First-principles data

Compound, Symmetry, Theory, Result
As1 Li2 S4 Sb1, Imma, r2SCAN meta-GGA, nearest-neighbour bond length d(As–S) 2.62 Å; nearest-neighbour bond length d(Li–S) 2.62 Å; nearest-neighbour bond length d(Sb–S) 2.73 Å
TiNbCo2, P4/mmm, r2SCAN meta-GGA, nearest-neighbour bond length d(Ti–Co) 2.59 Å; nearest-neighbour bond length d(Nb–Co) 2.67 Å
Eu1 K1 Se4 Si1, P2₁/m, r²SCAN+rVV10, nearest-neighbour bond length d(Si–Se) 2.23 Å; nearest-neighbour bond length d(Eu–Se) 3.00 Å; nearest-neighbour bond length d(K–Se) 3.33 Å
La5Ni6In11, Cmmm, r2SCAN meta-GGA, first-neighbor distance r(Ni–Ni) 2.45 Å; nearest-neighbour bond length d(Ni–In) 2.60 Å; nearest-neighbour bond length d(La–Ni) 2.85 Å